At the GGA-PBE level, MnCoSb2 in P-3m1 shows an anisotropy field Ba from DFT-PBE of -6.0 T, a dimensionless magnetic hardness κ from DFT-PBE of 0.00, a PBE-calculated bound on the magnetic energy product BH of 0 kJ/m³ and a μ_0M (PBE) of 0.63 T.
At the GGA-PBE level, the Fe-Ni-Pt compound FeNiPt2 in P4/mmm, tetragonal shows an anisotropy field Ba from DFT-PBE of 6.8 T, a dimensionless magnetic hardness κ from DFT-PBE of 1.81, a PBE-calculated bound on the magnetic energy product BH of 211 kJ/m³ and a μ_0M (PBE) of 1.03 T.
At the GGA-PBE level, Fe3Rh in P4/mmm shows an anisotropy field Ba from DFT-PBE of 0.9 T, a dimensionless magnetic hardness κ from DFT-PBE of 0.46, a PBE-calculated bound on the magnetic energy product BH of 877 kJ/m³ and a μ_0M (PBE) of 2.12 T.